Compound & Symmetry & System & Functional & E_vac − E_VBM [eV] & measured \\
\hline
TiSn2S4Se2 & C2/m & sheet, 1-layer-thick film & PBE+D3(BJ) & 5.75 & - \\
CdHgSeTe(11-20) surface & P3m1 & t_film = 6.8 Å & HSEsol & 5.95 & - \\
PtS & P42/mmc & (101) surface, 18.1 Å film & DFT (r2SCAN) & 5.61 & - \\
zinc-blende HgSe & F-43m & (110) surface, 15.5 Å film & DFT-PBEsol & 5.31 & HgSe (F-43m): ionisation energy 5.8 eV (photoelectric threshold) \\